According to GFN1-xTB (tight binding), 6H-SiC (P63mc) (started as P63mc (form 2)) has a relative energy E_rel (reference: P3m1 structure) of 2.01 meV atom⁻¹.